vitreous GeO$_{2}$, reaction Ge-O + CH3OH → Ge-OCH3 + H-O of one molecule with one Ge-O bond, for cleavage of one 1.75 Å bond selected for a low transition-state energy, where the attacked Ge has 4 O neighbors and the departing O has 2 Ge neighbors, with an Ge–O–Ge angle of 113° by rev-vdW-DF2 on r²SCAN+rVV10 geometries (remark: barely checked against measurements; a learned potential made the glass; probably about 0.2 eV too low, to judge by coupled cluster on molecules; the attacked bond doesn't fully break) -> ΔE‡ (relative to the separated gas molecule and glass) -0.26 eV, ΔE‡ relative to the molecule's lowest minimum beside the bond 0.47 eV
a-Si:H supercell of composition H$_{12}$Si$_{108}$ (hydrogen atomic fraction 10%), reaction Si-Si + HCl → Si-Cl + H-Si of one molecule with one Si-Si bond, typical-bond average, N = 2 by PBE0-D3(BJ) on r²SCAN+rVV10 geometries (remark: barely checked against measurements; a learned potential made the glass; some cells of the glass have a lower form; probably about 0.2 eV too low, to judge by coupled cluster on molecules; many such bonds gave no path; the molecule may have easier ways to react; at some sites the attacked bond doesn't fully break) -> ΔE‡ (relative to the separated gas molecule and glass) 0.70 eV
amorphous SiOC (9 at.% C, no H, modeled as Si$_{42}$C$_{10}$O$_{64}$), reaction Si-O + H2S → Si-SH + H-O of one molecule with one Si-O bond, site selected as typical, Si–O distance 1.63 Å, first shell of 4 O for the attacked Si and 2 Si for the leaving O, Si–O–Si = 134° by PBE0-D3(BJ) on r²SCAN+rVV10 geometries (remark: barely checked against measurements; the glass is a bond-switching model; probably about 0.2 eV too low, to judge by coupled cluster on molecules) -> ΔE‡ (relative to the separated gas molecule and glass) 2.39 eV, ΔE‡ relative to the molecule's lowest minimum beside the bond 2.91 eV
amorphous SiO2 of ordinary density, built by bond switching, reaction Si-O + H2 → Si-H + H-O of one molecule with one Si-O bond, at one 1.62 Å bond picked for a low transition state, with the attacked Si bonded to 4 O, and the leaving O to 2 Si at an angle of 122° to the bond by r²SCAN+rVV10 (remark: barely checked against measurements; the glass is a bond-switching model; probably about 0.2 eV too low, to judge by coupled cluster on molecules; the attacked bond doesn't fully break) -> ΔE‡ (relative to the separated gas molecule and glass) 1.85 eV, ΔE‡ relative to the molecule's lowest minimum beside the bond 1.97 eV
otherwise H-passivated C(111) diamond surface, reaction PH3(g) → PH2* + H* (dissociative adsorption) at two neighbouring top atoms (bare C and bare C), in-plane supercell area 0.88 nm² by r²SCAN+rVV10 (remark: this method missed its lab check on barriers; a spin crossing wasn't calculated; a structure isn't fully relaxed; its electronic state is in doubt) -> relative energy of the transition state (zero = separated reactants) -0.24 eV
amorphous sp²-bonded BN, reaction B-N + HBr → B-Br + H-N of one molecule with one B-N bond, at one 1.44 Å bond picked as typical, with the attacked B bonded to 3 N, and the leaving N to 3 B at angles of 110° and 119° to the bond by r²SCAN+rVV10 (remark: barely checked against measurements; the glass is a bond-switching model; probably about 0.2 eV too low, to judge by coupled cluster on molecules; the highest of 3 saddles) -> ΔE‡ (relative to the separated gas molecule and glass) 2.81 eV, ΔE‡ relative to the molecule's lowest minimum beside the bond 2.32 eV
porous OSG (SiCOH) network of composition Si$_{27}$C$_{18}$O$_{45}$H$_{54}$ with three Si atoms for every two methyl groups, reaction Si-CH3 + HBr → Si-Br + CH4 of one molecule with one Si-CH3 bond, attack at the Si of one SiO3C1 unit, 1.84 Å bond picked for low saddle-point energy, leaving C attached to 3 H and 1 Si at 111°, 111° and 111° to this bond by r²SCAN+rVV10 (remark: barely checked against measurements; the glass is a bond-switching model; probably about 0.2 eV too low, to judge by coupled cluster on molecules) -> ΔE‡ (relative to the separated gas molecule and glass) 1.28 eV, ΔE‡ relative to the molecule's lowest minimum beside the bond 1.68 eV
a-SiO_x with x = 1.75 (simulation cell: Si$_{40}$O$_{70}$), reaction Si-Si + HBr → Si-Br + H-Si of one molecule with one Si-Si bond, one 2.3 Å Si–Si bond chosen for a low-energy product, attacked Si bonded to 3 O and 1 Si, leaving Si bonded to 3 O and 1 Si at 110°, 110° and 111° to the bond by rev-vdW-DF2 on r²SCAN+rVV10 geometries (remark: barely checked against measurements; the glass is a bond-switching model; other bonds change too; probably about 0.2 eV too low, to judge by coupled cluster on molecules) -> ΔE‡ (relative to the separated gas molecule and glass) 2.35 eV, ΔE‡ relative to the molecule's lowest minimum beside the bond 1.20 eV
vitreous GeSe, reaction Ge-Ge + NH3 → Ge-NH2 + H-Ge of one molecule with one Ge-Ge bond, lowest identified by screening such bonds by r²SCAN+rVV10 (remark: barely checked against measurements; a learned potential made the glass; probably about 0.2 eV too low, to judge by coupled cluster on molecules) -> ΔE‡ (relative to the separated gas molecule and glass) 1.02 eV
SiBCN (amorphous, 8 at% H, model formula Si$_{28}$B$_{24}$N$_{54}$C$_{8}$H$_{10}$), reaction B-C + CH3OH → B-OCH3 + H-C of one molecule with one B-C bond, one representative bond, d(B–C) = 1.55 Å, attacked B bound to 2 N + 1 C, leaving C to 2 B + 2 Si, angles to the bond at C = 99°, 111°, 118° by r²SCAN on r²SCAN+rVV10 geometries (remark: barely checked against measurements; the glass is a bond-switching model; this glass's gap and easiest reactions may be those of defects; probably about 0.2 eV too low, to judge by coupled cluster on molecules) -> ΔE‡ (relative to the separated gas molecule and glass) 2.11 eV, ΔE‡ relative to the molecule's lowest minimum beside the bond 2.45 eV
amorphous GeSe2, reaction Ge-Se + HBr → Ge-Br + H-Se of one molecule with one Ge-Se bond, at one 2.51 Å bond picked as typical, with the attacked Ge bonded to 3 Se and 1 Ge, and the leaving Se to 3 Ge at angles of 105° and 111° to the bond by r²SCAN+rVV10 (remark: barely checked against measurements; a learned potential made the glass; probably about 0.2 eV too low, to judge by coupled cluster on molecules; the highest of 2 saddles; a higher saddle may lie on the way) -> ΔE‡ (relative to the separated gas molecule and glass) 0.85 eV, ΔE‡ relative to the molecule's lowest minimum beside the bond 1.35 eV
vitreous Zr$_{2}$Al$_{2}$O$_{7}$, reaction Al-O + H2 → Al-H + H-O of one molecule with one Al-O bond, attack at Al with 4 O nearest neighbors, breaking a typical 1.73 Å bond to O, which has 2 Al and 1 Zr neighbors and bond angles of 117° and 130° with that bond by r²SCAN+rVV10 (remark: barely checked against measurements; a learned potential made the glass; other bonds change too; probably about 0.2 eV too low, to judge by coupled cluster on molecules; the search is unsure in glasses with a metal; the attacked bond doesn't fully break) -> ΔE‡ (relative to the separated gas molecule and glass) 2.25 eV
Si$_{22}$C$_{22}$O$_{33}$H$_{66}$ supercell representing low-k OSG (SiCOH) with one terminal methyl per Si, reaction Si-O + CH3OH → Si-OCH3 + H-O of one molecule with one Si-O bond, typical-bond average, N = 3 by rev-vdW-DF2 on r²SCAN+rVV10 geometries (remark: barely checked against measurements; the glass is a bond-switching model; probably about 0.2 eV too low, to judge by coupled cluster on molecules) -> ΔE‡ (relative to the separated gas molecule and glass) 1.45 eV, ΔE‡ relative to the molecule's lowest minimum beside the bond 1.83 eV
amorphous SiOCN with 11% H (modelled as Si40O40N18C10H14), reaction Si-C + HBr → Si-Br + H-C of one molecule with one Si-C bond, at one 2.03 Å bond picked for a low transition state, with the attacked Si bonded to 1 O, 1 N and 2 C, and the leaving C to 4 Si at angles of 99°, 115° and 116° to the bond by r²SCAN on r²SCAN+rVV10 geometries (remark: barely checked against measurements; the glass is a bond-switching model; probably about 0.2 eV too low, to judge by coupled cluster on molecules; the highest of 2 saddles) -> ΔE‡ (relative to the separated gas molecule and glass) 1.07 eV, ΔE‡ relative to the molecule's lowest minimum beside the bond 1.30 eV
vitreous La$_{2}$Hf$_{2}$O$_{7}$, reaction Hf-O + NH3 → Hf-NH2 + H-O of one molecule with one Hf-O bond, at one 2.03 Å bond of the attacked HfO6 unit, selected for low transition-state energy, the leaving O bound to 1 Hf and 3 La at 87°, 95° and 96° from the bond by r²SCAN on r²SCAN+rVV10 geometries (remark: barely checked against measurements; a learned potential made the glass; other bonds change too; probably about 0.2 eV too low, to judge by coupled cluster on molecules; the search is unsure in glasses with a metal; the attacked bond doesn't fully break; a higher saddle may lie on the way) -> ΔE‡ (relative to the separated gas molecule and glass) 1.02 eV
a-SiO$_{2}$ with OH:Si = 1:6 (Si$_{36}$O$_{75}$H$_{6}$ cell), reaction Si-OH + H2S → Si-SH + H2O of one molecule with one Si-OH bond, lowest identified by screening such bonds by PBE0-D3(BJ) on r²SCAN+rVV10 geometries (remark: barely checked against measurements; the glass is a bond-switching model; probably about 0.2 eV too low, to judge by coupled cluster on molecules) -> ΔE‡ (relative to the separated gas molecule and glass) 1.24 eV